Q: What does DFT-HSE06 give for Cs2SiCl6 (Fm-3m)?
A: The calculated minimum direct band gap is 4.734 eV.